Simulation summary

Compound	Case	Functional	Remark	Result
bare amorphous Al2O3	reaction MoCl5 → MoCl4* + Cl* at a full inhibitor layer of (dimethylamino)trimethylsilane (bound by SiMe3(NMe2) → SiC4H12N* + CH3*; 0.9 per nm²), 1.11 nm² cell, gas at 10 Pa	transition-state theory on optB88-vdW//r2SCAN+rVV10	not checked against measurements; an unconfirmed saddle; one patch of a glass that a learned potential made; with estimated vibrations	Arrhenius activation energy for reaction from the adsorbed state (400 °C) 0.65 eV; log10 of the first-order rate constant for reaction of the adsorbed species, in s⁻¹, at 400 °C 8.3; log10 of the backward rate constant (s⁻¹) at 400 °C 8.9; log10 of the one-way (forward) rate per site in s⁻¹ at 400 °C, with no reverse reaction 4.1
nitrided SiO2/4H-SiC(11-20)	mean line of the regular Si atoms inside the amorphous SiO2 in a stack	PBEsol on HSE06 geometries	one small model of the interface; the frozen core made Si's shifts 12% too large in test molecules	standard deviation of per-atom Si 2p shifts in the initial-state approximation 0.14 eV